DFT results

Within r²SCAN, In₂Sn in No. 225 is found to have a Drude plasma frequency of 4.61 eV, an rms band velocity at the Fermi level of 10.4 ×10⁵ m/s and a figure of merit ρ0λ of 26.9 ×10⁻¹⁶ Ω m².
Ti₃CoZn₂ in No. 123 was studied in r²SCAN, where its Drude plasma frequency equals 2.45 eV, its rms band velocity at the Fermi level equals 2.60 ×10⁵ m/s, its figure of merit ρ0λ equals 24.8 ×10⁻¹⁶ Ω m², its minimum plasma frequency equals 2.14 eV, its largest principal value of ωp equals 2.59 eV and its resistivity scaling figure of merit ρλ for the best axis equals 22.6 ×10⁻¹⁶ Ω m².